Computed values

optB88-vdW//rev-vdW-DF2 gives the reaction SiH2CH3* → SiHCH3* + H* on Ni/Si-terminated NiSi(010) (axes b < a < c) (remark: the same calculation in rev-vdW-DF2 missed its lab check; a bond is so stretched that an adsorbate may be little more than its pieces; the path may not begin at the reactant's pose; no saddle, as the path falls straight to the products) a barrier along the proposed path, relative to the adsorbed reactant of 0.07 eV.

r2SCAN+rVV10 predicts that the band of the Si-H stretch of SiH bonded to two Ge and Si (one mode per cell) at the reacting site after the step Si2H6(g) → Si2H5* + H* (at the two atoms of one dimer (bare Si and bare Si)) on clean Si0.5Ge0.5(001)-2×1 (2.5 nm² cell) (remark: not checked against measurements; the product may have lower forms) has an infrared intensity per cell for polarization perpendicular to the surface of 8.9 km/mol.

DFT (r2SCAN) predicts that V_O with added S near the a-La2O3/a-SiO2 interface (1.8 Å into the a-La2O3 from interface 1) (remark: one site in one model; the passivant doesn't stay bonded at the defect; the defect moves or rebonds away from this site; includes a wider rearrangement of the stack; an unsure charge correction; its depth differs with its charge; the same calculation in HSE06 missed its lab check) has a +6/+2 trap level above the valence band edge of amorphous La2O3 of 1.59 eV.

LAK ΔSCF on r2SCAN geometries gives an O atom (neighbours Ga at 1.95 Å (which has 4 O), Ga at 1.98 Å (5 O), Ga at 2.01 Å (5 O), Ga at 2.27 Å (5 O); 3.87 Å from the defect) at an O vacancy (charge +2; the missing O was bonded to 1 In and 2 Ga; nearest metals Ga at 2.4 Å, Ga at 2.6 Å, In at 2.6 Å, In at 3.0 Å and Ga at 3.1 Å) in a-In-Ga-O (cation ratio In:Ga = 1:5) (remark: not checked against measurements; a learned potential made the glass; includes a lasting rearrangement of the glass; without the cell's charged background, about 0.2 eV higher per unit of positive charge) an O 1s core-level binding energy shift relative to the O average in the defect-free film of -0.07 eV.

r2SCAN on r2SCAN+rVV10 geometries gives a C atom (bonded to 3 F and C; one of 2 alike) of intact adsorbed hexafluoroacetylacetone (enol) on bare GaN(10-10) (coverage 1.01 per nm²) (remark: at best metastable, as a reacted form is lower; less sure, as electrons probably drifted into a level that the hole pulls down) a Bader charge on core-ionised C, counting the hole's positive charge of 0.90 e and an increase in the adsorbate's Bader electron population with the core hole (an overestimate of the charge transfer) of 0.25.

DFT (r2SCAN) predicts that La on Hf's site next to Mg on Hf's site in HfZrO4 [Pc] (polar orthorhombic phase, Hf and Zr in alternate (001) planes, charge -1) has a Bader charge on a single O atom at 1.6 Å from the defect centre of -0.76 e, a Bader charge on a single O atom at 2.2 Å from the defect centre of -1.31 e, a Bader charge on a single O atom at 2.5 Å from the defect centre, the lower of 2 distinct values there of -1.38 e, a Bader charge of one O atom 2.5 Å from the defect center (higher value of the 2 types at that distance) of -1.32 e, a Bader charge on a single O atom at 2.6 Å from the defect centre of -1.33 e and a Bader charge on a single O atom at 2.7 Å from the defect centre of -1.34 e.

transition-state theory with Eckart tunneling on r2SCAN-D4//ωB97X-D3(BJ) gives the gas-phase oxidative addition Rh(hfac)(CO)2 + CH3CH2I → Rh(C2H5)(hfac)I(CO)2, hfac = 1,1,1,5,5,5-hexafluoropentane-2,4-dionate (hfac: hexafluoroacetylacetonate) (remark: the same calculation in ωB97M-V missed its lab check on rates; may be far slower at low pressure; backside and radical paths weren't searched) a decadic logarithm of the reaction rate constant in cm³ per molecule per second at 100 °C in the high-pressure limit of -30.9, a decadic logarithm of the reaction rate constant in cm³ per molecule per second at 200 °C in the high-pressure limit of -27.6, a decadic logarithm of the reaction rate constant in cm³ per molecule per second at 300 °C in the high-pressure limit of -25.4 and a decadic logarithm of the reaction rate constant in cm³ per molecule per second at 400 °C in the high-pressure limit of -23.8.

LAK on r2SCAN geometries gives an O atom (bonded to 2 Ga and 1 Zn; 3.45 Å from the defect) at interstitial H (charge -1; as a hydroxyl; nearest metals Ga at 2.3 Å, Zn at 2.4 Å, In at 3.0 Å, Ga at 3.1 Å and In at 3.1 Å) in amorphous In-Ga-Zn-O (In:Ga:Zn = 1:1:2) (remark: such values missed their lab check; a learned potential made the glass; it may ionize in a larger cell; metals trap two of the electrons, and in HSE06 such forms are almost never as stable as charge +1) a ¹⁷O quadrupolar coupling constant C_Q of 5.01 MHz.